Formula	Space group	System	Functional	Remark	Result
Ir3Fe	No. 10	-	DFT-PBEsol	-	E_f -0.04 eV/atom
Mo2CrLi3O6	No. 12	-	optB86b-vdW	not the ground state	near-Fermi-level density of states (DOS, window half-width ≈ 0.4 eV) 0.223 states/eV per atom; spin polarization near the Fermi level -10.78 %; maximum site-projected spin moment 2.115 μB
Pd2Sc3Mg	No. 123	-	hybrid DFT (HSE06)	-	near-Fermi-level density of states (DOS, window half-width ≈ 0.2 eV) 0.485 states/eV per atom; shear modulus (VRH average) 42.37 GPa; Young's modulus (Voigt–Reuss–Hill average) 107.9 GPa; single-crystal elastic constant C11 155.3 GPa; single-crystal elastic constant C12 66.78 GPa; single-crystal elastic constant C13 51.63 GPa
Co2C	No. 58	-2.25% biaxial strain in the (001) plane	hybrid DFT (HSE06)	-	minimum optical phonon frequency ω_min at the Γ point (imaginary modes negative) 158.3 cm-1
BaMg4Ge3	P4/mmm	-	DFT (r2SCAN)	-	near-Fermi-level density of states (DOS, window half-width ≈ 0.2 eV) 0.103 states/eV per atom; shear modulus (VRH average) 44.83 GPa; Young's modulus (Voigt–Reuss–Hill average) 104.7 GPa; single-crystal elastic constant C11 115.9 GPa; single-crystal elastic constant C12 19.80 GPa; single-crystal elastic constant C13 25.08 GPa
Zn3Co	No. 139	on the lattice of CoPt3	WC	-	near-Fermi-level density of states (DOS, window half-width ≈ 0.2 eV) 0.775 states/eV per atom; average Fermi velocity 3.213 10⁵ m/s; spin polarization near the Fermi level -48.59 %; maximum site-projected spin moment 0.947 μB
GaZn2Nb	No. 123	-	DFT (r2SCAN)	-	phonon-limited basal-plane resistivity at 300 K 6.872 μΩ-cm; phonon resistivity ρ_ph parallel to c at T = 300 K 7.615 μΩ-cm; electron-phonon interaction constant lambda 0.141; mean free path of electrons at 300 K 25.32 nm
W3NbTa2C3	No. 156	-	DFT (r2SCAN)	-	mean atomic volume 13.1 Å³ per atom
WNbTa2Ge2Si6	No. 107	-	r²SCAN+SOC	-	mean atomic volume 14.6 Å³ per atom
AlGa5N2P4	No. 156	-	DFT-PBEsol	-	E_f -0.28 eV/atom
Cu3CrSe4	No. 215	-	HISS	-	mean atomic volume 23.0 Å³ per atom
Ga3InSbAs3	No. 38	at 1 GPa	SevenNet-l3i5 (machine-learned potential)	-	minimum optical phonon frequency ω_min at the Γ point (imaginary modes negative) 51.35 cm-1
Ga6Ir2CeLa	No. 38	+2% biaxial strain in the (001) plane, other dimensions held	DFT (r2SCAN)	-	near-Fermi-level density of states (DOS, window half-width ≈ 0.2 eV) 0.964 states/eV per atom; total energy per atom referenced to zero strain 9.243 meV atom⁻¹; mean biaxial stress (tension positive) 3.524 GPa
2H-Au	-	+1% uniaxial strain along [11-20]	SevenNet-0 (machine-learned potential)	-	total energy per atom referenced to zero strain 0.154 meV atom⁻¹; uniaxial normal stress (compression negative) 0.260 GPa
LuOH	No. 166	-	hybrid DFT (HSE06)	-	minimum optical phonon frequency ω_min at the Γ point (imaginary modes negative) 96.24 cm-1
MnNaSb	No. 129	-0.5% uniaxial strain along [100]	DFT-PBEsol	-	mean atomic volume 24.6 Å³ per atom